Crystal, Case, Method, Remark, "ε(+2/+1) − E_VBM, a-Si3N4 [eV]", Energy from the +2/+1 transition level up to the amorphous Si3N4 CBM [eV], "ε(+2/+1) − E_VBM, a-SiO2 [eV]", Energy from the +2/+1 transition level up to the amorphous SiO2 CBM [eV]
Si interstitial defect near the interface between SiO2 and the underlying Si3N4, "2.4 Å from interface 1 inside amorphous Si3N4, coordinated by 2 N + 1 O + 1 Si in the +2 charge state and by 2 N + 1 Si in the -2 state", DFT-HSE06, one site in one model; the glass itself may hold the carrier; includes a wider rearrangement of the stack; this method missed its lab check, 0.83, 3.62, 3.24, 4.23